First-principles data

* 2L H-MoTe₂ (parallel, AbA BcB → AbA CaC sliding), with -1% biaxial strain applied, stacking notation starts at the bottom, capitals mark anions: r2SCAN+rVV10 (remark: this method missed its lab check) shear domain-wall width w from the Frenkel-Kontorova (FK) model 3.85 nm
* parallel bilayer WSe₂ on the sliding pathway with initial state AbA BcB and final state AbA CaC, with +2% biaxial strain applied, stacking notation starts at the bottom, capitals mark anions: optB86b-vdW (remark: the same calculation in r2SCAN+rVV10 missed its lab check; sensitive to the choice of valence shells) shear domain-wall width w from the Frenkel-Kontorova (FK) model 3.82 nm
* anti-aligned bilayer HfSe₂ under interlayer sliding (initial stacking AbC AcB, final stacking AbC BaC), with -4% biaxial strain applied, stacking notation starts at the bottom, capitals mark anions: LDA (remark: the same calculation in r2SCAN+rVV10 missed its lab check; rough, as the gap is nearly or fully closed) shear domain-wall width w from the Frenkel-Kontorova (FK) model 3.96 nm
* a parallel bilayer of WS2 sliding from AbA BcB to AbA CaC stacking, sites lettered from the bottom, anions in capitals: optB86b-vdW (remark: the same calculation in r2SCAN+rVV10 missed its lab check; sensitive to the choice of valence shells) shear domain-wall width w from the Frenkel-Kontorova (FK) model 4.32 nm
* 2L α-In₂Se₃ (tetrahedral sides inward, AcBbA/BcCaB → AcBbA/CaAbC sliding), registry given bottom first, anions in caps: LDA (remark: the same calculation in r2SCAN+rVV10 missed its lab check; a layer's own planes slip at some shifts, so it may keep its form only by symmetry) shear domain-wall width w from the Frenkel-Kontorova (FK) model 3.30 nm
* anti-aligned bilayer SnS₂ under interlayer sliding (initial stacking AbC AcB, final stacking AbC BaC), compressed along the stacking direction at 4 GPa, stacking written bottom first, anions in caps: optB86b-vdW (remark: the same calculation in r2SCAN+rVV10 missed its lab check; sensitive to the choice of valence shells) shear domain-wall width w from the Frenkel-Kontorova (FK) model 2.00 nm
* an antiparallel bilayer of SnSe2 sliding from AbC AcB to AbC BaC stacking, under a vertical pressure of 8 GPa, sites lettered from the bottom, anions in capitals: r2SCAN+rVV10 (remark: this method missed its lab check) shear domain-wall width w from the Frenkel-Kontorova (FK) model 1.62 nm
* a parallel bilayer of BN sliding from Ab Bc to Ab Ca stacking, under a vertical pressure of 2 GPa, sites lettered from the bottom, anions in capitals: r2SCAN+rVV10 (remark: this method missed its lab check) shear domain-wall width w from the Frenkel-Kontorova (FK) model 5.48 nm
* anti-aligned bilayer PtSe₂ under interlayer sliding (initial stacking AbC AcB, final stacking AbC BaC), compressed along the stacking direction at 4 GPa, stacking written bottom first, anions in caps: r2SCAN+rVV10 (remark: this method missed its lab check) shear domain-wall width w from the Frenkel-Kontorova (FK) model 2.01 nm